Computed values

CaCuP [#194], (11-20) slab, 8.0 Å thick by PET-OMat-S (machine-learned potential) -> γ_surf 1.10 J m⁻²
Al4P2AsSb [#8], (010) slab, 4.1 Å thick by DFT (PBE) -> γ_surf 0.53 J m⁻²
AlB3P2As2 [#160], (11-20) slab, 3.4 Å thick by PET-OMAD-S (machine-learned potential) -> γ_surf 0.91 J m⁻²
InGaAs2 [#31], (100) slab, 4.1 Å thick by r2SCAN meta-GGA -> γ_surf 0.46 J m⁻²
ScTaPd2Sn2 [#160], (11-20) slab, 8.9 Å thick by DFT (PBE) -> γ_surf 1.57 J m⁻²
ZrCuSiAs [P4/nmm], (100) surface, 7.3 Å film by optB86b-vdW (remark: doubtful: it includes the strain energy of another functional's geometry) -> γ_surf 1.86 J m⁻²
MnP-type PtSi, (100) slab, 11.1 Å thick by DFT (PBEsol) -> γ_surf 1.74 J m⁻²
ZnGeN2 [#160], (11-20) slab, 8.0 Å thick by DFT-LDA (remark: doubtful: it includes the strain energy of another functional's geometry) -> γ_surf 1.55 J m⁻²
In2PSb [#156], (11-20) slab, 8.7 Å thick by DFT (PBE) (remark: doubtful: it includes the strain energy of another functional's geometry) -> γ_surf 0.29 J m⁻²
LaPt2Si2 [#129], (110) slab, 8.5 Å thick by r2SCAN meta-GGA -> γ_surf 1.26 J m⁻²
Al3InAsSb3 [#160], (11-20) slab, 13.0 Å thick by DFT (PBEsol) -> γ_surf 0.89 J m⁻²
Hf2Cd [#139], (001) slab, 20.6 Å thick by DFT-LDA (remark: doubtful: it includes the strain energy of another functional's geometry) -> γ_surf 2.74 J m⁻²
AgAl3 [#12], (001) slab, 4.8 Å thick by EAM (force field) -> γ_surf 1.06 J m⁻²
chalcopyrite AgGaSe2 [#122], (110) slab, 8.4 Å thick by r2SCAN meta-GGA (remark: doubtful: it includes the strain energy of another functional's geometry) -> γ_surf 0.34 J m⁻²
Mo, (111) slab, 8.1 Å thick by DFT (PBEsol) -> γ_surf 3.38 J m⁻²; vs experimental value: Mo (bcc, Im-3m): mean surface energy = 2.2 J/m²
Tl3Br2I [P-6m2], (11-20) surface, 9.1 Å film by r2SCAN meta-GGA (remark: doubtful: it includes the strain energy of another functional's geometry) -> γ_surf 0.14 J m⁻²
CuInSTe [#160], (11-20) slab, 6.3 Å thick by PET-OMAD-S (machine-learned potential) -> γ_surf 0.34 J m⁻²
O3-NaCoO2 [#166], (11-20) slab, 5.8 Å thick by PET-OMat-S (machine-learned potential) -> γ_surf 1.07 J m⁻²
TiTaC [#74], (110) slab, 8.7 Å thick by r2SCAN meta-GGA (remark: doubtful: it includes the strain energy of another functional's geometry) -> γ_surf 2.21 J m⁻²
L10 NiFe, (110) slab, 8.7 Å thick by RPBE (remark: doubtful: it includes the strain energy of another functional's geometry) -> γ_surf 2.04 J m⁻²
Nb2W5 [#12], (001) slab, 10.5 Å thick by DFT (PBEsol) -> γ_surf 3.71 J m⁻²
tetragonal WSi2, (001) slab, 11.8 Å thick by CHGNet 0.3.0 (machine-learned potential) -> γ_surf 0.61 J m⁻²
InGa2Al2P5 [R3m], (11-20) surface, 3.9 Å film by PET-OMat-S+D3(BJ) (machine-learned potential) -> γ_surf 0.83 J m⁻²
SnBi [#119], (100) slab, 15.5 Å thick by DFT-LDA -> γ_surf 0.41 J m⁻²